First-principles data

| compound | space group | method | calculated band gap [eV] |
|---|---|---|---|
| Al7As3Sb4 | R3 | HSEsol | 1.8 |